Computed values

Co₃Fe₃Ni(112̄0) surface (R3m), slab thickness = 3.7 Å; DFT (r2SCAN); surface energy σ: 2.42 J/m²
In₂La₄O(100) surface (I4/mmm), slab thickness = 4.9 Å; MACE-MPA-0 (machine-learned potential); surface energy σ: 0.64 J/m²
CaIrP (I41md), (100) surface, 8.3 Å film; DFT (r2SCAN); surface energy σ: 1.19 J/m²
Ge₂LaMgRh(100) surface (I4̄m2), slab thickness = 8.3 Å; hybrid DFT (HSE06) (remark: doubtful: it includes the strain energy of another functional's geometry); surface energy σ: 1.31 J/m²
IrMgNiSc(110) surface (F4̄3m), slab thickness = 4.4 Å; hybrid DFT (HSE06) (remark: doubtful: it includes the strain energy of another functional's geometry); surface energy σ: 1.52 J/m²
AlMnSi(110) surface (I4mm), slab thickness = 10.6 Å; rVV10; surface energy σ: 1.94 J/m²
NbRh(110) surface (Pmma), slab thickness = 6.5 Å; HSEsol (remark: doubtful: it includes the strain energy of another functional's geometry); surface energy σ: 2.89 J/m²
AlLaZn(110) surface (C2/m), slab thickness = 15.8 Å; r²SCAN+SOC (remark: doubtful: it includes the strain energy of another functional's geometry); surface energy σ: 1.34 J/m²
Ba₂MgP₂(100) surface (Cmc2₁), slab thickness = 4.4 Å; BEEF-vdW (remark: doubtful: it includes the strain energy of another functional's geometry); surface energy σ: 0.59 J/m²
chrome carbide (Cr₃C₂) (Cmcm), (110) slab, slab thickness = 10.7 Å; TM (remark: doubtful: it includes the strain energy of another functional's geometry); surface energy σ: 3.42 J/m²
Co₅FeZr₆(010) surface (Cmmm), slab thickness = 20.0 Å; DFT (r2SCAN); surface energy σ: 2.00 J/m²
AgMnSe₂(101̄0) surface (P3̄m1), slab thickness = 9.8 Å; DFT-PBEsol; surface energy σ: 0.45 J/m²